DFT results

InGa5Sb6 (P1), neutral Ga antisite on the Sb site (site 3 of 6), calculated in a cell of 24 atoms / HSE06 hybrid DFT / calculated electronic gap between occupied and empty levels: 0.000 eV
CuSbS (Pnma), Nb substitutional on Sb, site fraction 1/8 / AM05 (remark: doubtful: the moment doesn't fit the electron count, so bands are partly filled on this k-mesh) / calculated electronic gap between occupied and empty levels: 0.000 eV